Simulation summary

r2SCAN+rVV10 run on AlGaCl₄ [Pnna, No. 52] finished: enthalpy of formation = -1.52 eV atom⁻¹
HSE06+D3 run on Pt₄Te₃I₄ [P1̄, No. 2] finished: enthalpy of formation = -0.26 eV atom⁻¹